DFT results

When KInOSe [#25] (uniaxial [100] strain of +2.4%) is calculated with PBEsol, the maximum distance from In to its first-shell neighbors is 2.140 Å and the mean transverse strain ε_trans is -0.451 %. When InAlPSb [#25] (-0.75% (010) biaxial strain) is calculated with r²SCAN, the maximum distance from In to its first-shell neighbors is 2.759 Å and the out-of-plane strain ε_⊥ for the (010) orientation is 0.497 %. We ran PBE+D3(BJ) on InS [#12] (+2% (010) biaxial strain) and found that its maximum distance from In to its first-shell neighbors is 2.817 Å and its out-of-plane strain ε_⊥ for the (010) orientation is -1.230 %. We ran PBEsol on InGaAs₂ [#8] (-1% (001) biaxial strain) and found that its maximum distance from In to its first-shell neighbors is 2.651 Å and its out-of-plane strain ε_⊥ for the (001) orientation is 0.630 %. We ran PBEsol on Na₅InGe₂ [#11] (uniaxial [100] strain of +1.6%) and found that its maximum distance from In to its first-shell neighbors is 2.543 Å and its mean transverse strain ε_trans is -0.385 %. We ran PBE on Sc₄InN₅ [#71] (+1.6% (010) biaxial strain) and found that its maximum distance from In to its first-shell neighbors is 2.391 Å and its out-of-plane strain ε_⊥ for the (010) orientation is -1.046 %. We ran r²SCAN on ScIn₂N₃ [#36] (uniaxial [001] strain of -1%) and found that its maximum distance from In to its first-shell neighbors is 2.177 Å and its mean transverse strain ε_trans is 0.322 %. We ran PBE on Sc3InN4 [Cmmm] (-1% uniaxial strain along [001]) and found that its maximum distance from In to its first-shell neighbors is 2.365 Å and its mean transverse strain ε_trans is 0.214 %. We ran PBE on In2GaAl3N6 [Cm] (+1.5% biaxial strain in the (001) plane) and found that its maximum distance from In to its first-shell neighbors is 2.200 Å and its out-of-plane strain ε_⊥ for the (001) orientation is -1.135 %. When InGa₃Al₂P₆ [#6] (uniaxial [010] strain of +1%) is calculated with PBE, the maximum distance from In to its first-shell neighbors is 2.558 Å and the mean transverse strain ε_trans is -0.234 %. We ran PBE on InAlN₂ [#31] (-3% (001) biaxial strain) and found that its maximum distance from In to its first-shell neighbors is 2.162 Å and its out-of-plane strain ε_⊥ for the (001) orientation is 2.055 %. When InBr [#63] (uniaxial [100] strain of -1%) is calculated with rev-vdW-DF2, the maximum distance from In to its first-shell neighbors is 3.851 Å and the mean transverse strain ε_trans is 0.364 %. We ran r²SCAN on In₂Al₈P₅Sb₅ [#8] (uniaxial [010] strain of +3%) and found that its maximum distance from In to its first-shell neighbors is 2.799 Å and its mean transverse strain ε_trans is -0.766 %. We ran PBEsol on In4Ga2P3As3 [Cm] (-1.5% biaxial strain in the (001) plane) and found that its maximum distance from In to its first-shell neighbors is 2.608 Å and its out-of-plane strain ε_⊥ for the (001) orientation is 1.047 %. We ran PBEsol on In₈P₃As₂Sb₃ [#6] (-3% (100) biaxial strain) and found that its maximum distance from In to its first-shell neighbors is 2.775 Å and its out-of-plane strain ε_⊥ for the (100) orientation is 1.969 %. When RuPtInSb [#8] (+1.2% (001) biaxial strain) is calculated with r²SCAN, the maximum distance from In to its first-shell neighbors is 2.786 Å and the out-of-plane strain ε_⊥ for the (001) orientation is -0.861 %. We ran PBEsol on ScInN₂ [#12] (+2% (001) biaxial strain) and found that its maximum distance from In to its first-shell neighbors is 2.378 Å and its out-of-plane strain ε_⊥ for the (001) orientation is -1.167 %. We ran PBE on Mg2AuIn [Pmm2] (-1% biaxial strain in the (010) plane) and found that its maximum distance from In to its first-shell neighbors is 3.427 Å and its out-of-plane strain ε_⊥ for the (010) orientation is 0.731 %. When Sc2InAlN4 [Cmmm] (+2% uniaxial strain along [100]) is calculated with PBE, the maximum distance from In to its first-shell neighbors is 2.385 Å and the mean transverse strain ε_trans is -0.411 %. We ran PBE on Ag5InSn2 [Pmm2] (at 1 GPa) and found that its maximum distance from In to its first-shell neighbors is 3.246 Å and its relative change in volume ΔV/V_0 is -1.457 %. We ran r²SCAN on InAuO [#67] (at a pressure of 12 GPa) and found that its maximum distance from In to its first-shell neighbors is 2.232 Å and its relative change in volume ΔV/V_0 is -17.28 %. We ran PBEsol on Al₅InN₄As₂ [#8] (uniaxial [001] strain of -1.2%) and found that its maximum distance from In to its first-shell neighbors is 2.174 Å and its mean transverse strain ε_trans is 0.488 %. We ran r²SCAN on In₄GaAlAs₆ [#8] (at a pressure of 4 GPa) and found that its maximum distance from In to its first-shell neighbors is 2.587 Å and its relative change in volume ΔV/V_0 is -5.452 %. When In₃AlAs₄ [#8] (uniaxial [100] strain of +1%) is calculated with PBE, the maximum distance from In to its first-shell neighbors is 2.704 Å and the mean transverse strain ε_trans is -0.224 %.